Task: estimate the PBEsol result for ordered Si0.5Ge0.5 (space group No. 156) ((0001) in-plane biaxial strain of +1%).
Answer: lattice parameter along the a axis 3.962 Å, c 12.81 Å, calculated density 3.842 g/cm³, average nearest-neighbour interatomic distance 2.395 Å, distance from silicon to the closest atom in its first coordination shell 2.350 Å and distance from Si to its farthest first-shell neighbor 2.426 Å

Task: estimate the PBE result for Pt4GeSi3 (space group Pm) (-0.5% uniaxial strain along [010]).
Answer: density of electronic states g(E) within roughly 0.2 eV on either side of the Fermi level 0.245 states/eV per atom, energy difference ΔE with respect to the unstrained lattice 0.142 meV per atom and uniaxial stress (+ tensile, − compressive) -0.659 GPa

Task: estimate the PBEsol result for In2AlN3 (space group No. 36) (-2% [010] uniaxial strain).
Answer: volume per atom 13 A^3/atom

Task: estimate the r²SCAN result for Sn3GeO8 (space group Immm) (+1% biaxial strain in the (100) plane).
Answer: harmonic mean of the directional hole effective masses 1.428 m_e, energy difference ΔE with respect to the unstrained lattice 2.095 meV per atom and average in-plane normal stress (+ tensile, − compressive) 3.279 GPa